Ru(CH$_2$CHCHCH)/Ru(10-11) adsorption system by rev-vdW-DF2 -> shortest bond from adsorbate Ru to surface Ru 2.42 Å, shortest bond from adsorbate C to surface Ru 2.04 Å, shortest bond from adsorbate H to surface Ru 1.89 Å, C-H bond length within the adsorbate 1.19 Å, longest C-C bond length within the adsorbate 1.46 Å, longest Ru-C bond length within the adsorbate 2.15 Å